Simulation summary

We ran r2SCAN+D3(BJ) on S at the P position (site 3 of 4) in Ga₂Al₃P₄Sb [Imm2, #44] (1 in 12) and found that its substitution energy is 0.4 eV. When a neutral Zn-site vacancy (site 2 of 2) in Sr₂AuZn₃ [Fmmm, #69] (36-atom cell) is calculated with GGA-PBEsol, the density of states within about 0.4 eV of the Fermi level is 0.613 states/eV per atom. We ran BEEF-vdW on S substituting for Se in SrFe2OSe2 [Pmmn] (1 in 8) (remark: not the ground state) and found that its substitution energy is -0.4 eV. We ran HSE06 on a (010)-oriented surface of CuGeO₃ (copper germanate) [P2₁/c, #14] (10.1 Å film) and found that its mean distance to the nearest neighbour is 1.779 Å, its distance between the film's outermost nuclei is 10.01 Å and its shortest distance between two atoms is 1.679 Å. We ran r²SCAN on LiZrNiIn [F-43m] and found that its lattice constant a is 6.314 Å. We ran r²SCAN on In₃GaAl₂N₆ [C2, #5] and found that its formation energy is -0.6 eV/atom. When MoRu3Si2 [P4/mmm] is calculated with HSE06 (remark: doubtful: it includes the strain energy of another functional's geometry), the formation energy is -0.6 eV/atom. We ran r²SCAN on neutral Hf on the Pt site (site 2 of 2) in ScHfPt₄Si₂ [Amm2, #38] (32-atom cell) and found that its mean outward shift of the defect site's first shell of neighbours is 0.085 Å and its largest shift of a host atom is 0.138 Å.